- Y3SiN [Pm-3m, no. 221]: r²SCAN (remark: without LO-TO splitting) ω_max(Γ) 464 cm^-1
- InAlNAs [Pmm2]: PBEsol (remark: without LO-TO splitting) ω_max(Γ) 610 cm^-1
- Cu2PbGeS2Se2 [C2, no. 5]: MACE-MPA-0 (machine-learned potential) (remark: without LO-TO splitting) ω_max(Γ) 329 cm^-1
- Ag2CoNiAl4 [P4mm, no. 99]: PET-OMat-S (machine-learned potential) (remark: without LO-TO splitting) ω_max(Γ) 335 cm^-1
- Mg2LiCd3Cu2 [C222, no. 21]: PBEsol (remark: without LO-TO splitting) ω_max(Γ) 355 cm^-1
- AlBN2 [R3m], on the lattice of GaBN2: PET-OMAD-S (machine-learned potential) (remark: without LO-TO splitting) ω_max(Γ) 967 cm^-1
- AgCuHgHfS4 [I-4, no. 82]: PET-OMAD-S (machine-learned potential) (remark: without LO-TO splitting) ω_max(Γ) 368 cm^-1
- LuAu2 [P6/mmm], +1.2% uniaxial strain along [0001]: HSE06 (remark: without LO-TO splitting) ω_max(Γ) 153 cm^-1
- strontium aluminate [Ama2, no. 40]: SevenNet-l3i5+D3(BJ) (machine-learned potential) (remark: without LO-TO splitting) ω_max(Γ) 903 cm^-1
- Hf3Te2Se [R32]: PET-OMat-S (machine-learned potential) (remark: without LO-TO splitting) ω_max(Γ) 197 cm^-1
- Fe3Co2Ni5 [P3m1, no. 156]: MACE-MPA-0 (machine-learned potential) (remark: without LO-TO splitting) ω_max(Γ) 276 cm^-1
- Rh4CoNiZn6 [I4/mmm, no. 139]: MACE-MPA-0 (machine-learned potential) (remark: without LO-TO splitting) ω_max(Γ) 225 cm^-1